reaction AlH3(N(CH3)3)* → AlH2(N(CH3)3)* + H* on Ru(0001) precovered with 1.3 hfac per nm², 1.59 nm² cell, hfac: hexafluoroacetylacetonate by harmonic transition-state theory on r²SCAN+rVV10//rev-vdW-DF2 (remark: the same calculation in rev-vdW-DF2 missed its lab check on clean surfaces' barriers; it may split as it lands; may be too fast, as any rise to the separated fragments isn't counted) => log10 of the forward rate constant in s⁻¹ (200 °C) 12.7, log10 of the forward rate constant in s⁻¹ (300 °C) 12.9, log10 of the forward rate constant in s⁻¹ (400 °C) 13.0
reaction Ir(MeCp)(chd)* → Ir(cyclo[CH2CHCHCHCHCH])(MeCp)* + H* on Ir(211) precovered with 7.7 CO per nm², 1.82 nm² cell, chd: 1,3-cyclohexadiene by harmonic transition-state theory on r²SCAN+rVV10//rev-vdW-DF2 (remark: the same calculation in rev-vdW-DF2 missed its lab check on clean surfaces' barriers; an adsorbate's ring lies on the surface, and has nearly left its metal; may be too fast, as any rise to the separated fragments isn't counted) => log10 of the forward rate constant in s⁻¹ (200 °C) 13.0, log10 of the forward rate constant in s⁻¹ (300 °C) 13.1, log10 of the forward rate constant in s⁻¹ (400 °C) 13.1
the reaction CH2C(CH2)NH2* → CH2C(CH2)NH* + H* on Al-terminated NiAl(100) by harmonic transition-state theory on r²SCAN+rVV10//rev-vdW-DF2 (remark: the same calculation in rev-vdW-DF2 missed its lab check on barriers) => log10 of the forward rate constant in s⁻¹ (200 °C) 4.9, log10 of the forward rate constant in s⁻¹ (300 °C) 6.2, log10 of the forward rate constant in s⁻¹ (400 °C) 7.2, log10 of the backward rate constant in s⁻¹ (300 °C, per site at unit coverages) -5.2
splitting of surface-bound CH3C(CH2)NCH2 into surface-bound CH3C(CH2)NCH and one hydrogen adatom on the nickel/silicon-terminated (010) face of NiSi (b the shortest axis, c the longest) by harmonic transition-state theory on r²SCAN+rVV10//rev-vdW-DF2 (remark: the same calculation in rev-vdW-DF2 missed its lab check on barriers) => log10 of the forward rate constant in s⁻¹ (200 °C) -1.9, log10 of the forward rate constant in s⁻¹ (300 °C) 0.8, log10 of the forward rate constant in s⁻¹ (400 °C) 2.6, log10 of the backward rate constant in s⁻¹ (300 °C, per site at unit coverages) 4.4, log10 of the reaction probability per collision from the gas (300 °C) 0.0
the reaction Cu(hfac)(cod)* → Cu(cod)* + hfac* on Al-terminated θ-CuAl2(001) precovered with 1.6 hfac per nm², 1.83 nm² cell, cod: 1,5-cyclooctadiene, hfac: hexafluoroacetylacetonate by harmonic transition-state theory on r²SCAN+rVV10//rev-vdW-DF2 (remark: the same calculation in rev-vdW-DF2 missed its lab check on clean surfaces' barriers; the surface itself rearranges; the layer rearranges into a higher form than its reference, and a lower one may exist; an adsorbed state may be short-lived; it may split as it lands; the barrier may be far too high, as the path may not begin at the reactant's lowest pose; may be too fast, as any rise to the separated fragments isn't counted) => log10 of the forward rate constant in s⁻¹ (200 °C) 3.1, log10 of the forward rate constant in s⁻¹ (300 °C) 5.0, log10 of the forward rate constant in s⁻¹ (400 °C) 6.2
the reaction H2O2* → OOH* + H* on Rh(111) precovered with 1.9 acac per nm², 1.57 nm² cell, acac: acetylacetonate by harmonic transition-state theory on r²SCAN+rVV10//rev-vdW-DF2 (remark: the same calculation in rev-vdW-DF2 missed its lab check on clean surfaces' barriers; an adsorbed state may be short-lived; only an estimate, as no saddle converged; the slab's lower magnetic state isn't used; may be too fast, as any rise to the separated fragments isn't counted; a reactant or product has no intact minimum; further bonds break past the saddle) => log10 of the forward rate constant in s⁻¹ (200 °C) 8.6, log10 of the forward rate constant in s⁻¹ (300 °C) 9.4, log10 of the forward rate constant in s⁻¹ (400 °C) 10.0
the reaction Ta(Cp)* → Ta(cyclo[CCHCHCHCH])* + H* on Si-terminated TaSi2(10-12) precovered with 11.8 Si per nm², 1.53 nm² cell by harmonic transition-state theory on optB88-vdW//rev-vdW-DF2 (remark: the same calculation in rev-vdW-DF2 missed its lab check on clean surfaces' barriers) => log10 of the forward rate constant in s⁻¹ (200 °C) -8.0, log10 of the forward rate constant in s⁻¹ (300 °C) -4.3, log10 of the forward rate constant in s⁻¹ (400 °C) -1.7, log10 of the backward rate constant in s⁻¹ (300 °C, per site at unit coverages) -2.6
bond-breaking step that turns adsorbed TiCl3 into adsorbed TiCl2 plus chlorine adatom on Si/Ti-terminated Ti5Si3(0001) by harmonic transition-state theory on RPBE//rev-vdW-DF2 (remark: the program warned about an electronic state) => log10 of the forward rate constant in s⁻¹ (200 °C) 8.0, log10 of the forward rate constant in s⁻¹ (300 °C) 8.8, log10 of the forward rate constant in s⁻¹ (400 °C) 9.4, log10 of the backward rate constant in s⁻¹ (300 °C, per site at unit coverages) 5.4